Computed values

## AlZrSc (P4/nmm)
DFT-LDA results
computed band gap: 0.00 eV